First-principles data

Cl2 adsorbed on the bare (111) facet of Al, coverage 0.91 per nm², reacted: split into 2 × Cl (on Al), 1 Cl-Cl bond opened / r²SCAN+rVV10 / ΔΦ: 0.86 eV
PH3 adsorbed on the bare (0001) facet of Ti, coverage 0.84 per nm², reacted: split into P (on Ti) and 3 × H (on Ti), 3 P-H bonds opened / r²SCAN+rVV10 (remark: the slab's magnetism is unchecked; the slab's magnetism is probably much exaggerated) / ΔΦ: 0.36 eV / magnitude of the net Hirshfeld spin moment on the adsorbate: 0.17 Bohr magnetons
Al(CH3)2 on the Al-precovered (16.4 atoms nm⁻²), Al/Sc-terminated Al3Sc(111) surface, slab cell with a surface area of 1.16 nm² / rev-vdW-DF2 (remark: the surface itself rearranges; the layer rearranges into a lower form than its reference; an adsorbed state may be short-lived) / Δφ on adsorption: 0.04 eV / highest harmonic vibrational frequency of the adsorbate: 3009 cm⁻¹
Cu(dmap)2 adsorbed on Al-terminated θ-CuAl2(001) precovered with 15.9 Al per nm², 1.83 nm² cell, dmap: 1-dimethylamino-2-propoxide / rev-vdW-DF2 (remark: an adsorbed state may be short-lived) / Δφ on adsorption: -0.85 eV / highest harmonic vibrational frequency of the adsorbate: 3032 cm⁻¹